First-principles data

crystal  system  theory  remark  transition level above valence band of bixbyite In2O3 (+3/+2) [eV]
complex of one oxygen vacancy and one added hydrogen atom near the boundary between an amorphous Al2O3 film and bixbyite-phase In2O3(001)  at a depth of 5.2 Å in amorphous Al2O3 from interface 1  r²SCAN  one site in one model; one charge is only metastable; the passivant doesn't stay bonded at the defect; the defect moves or rebonds away from this site; includes a wider rearrangement of the stack; its depth differs with its charge; the same calculation in HSE06 missed its lab check  5.10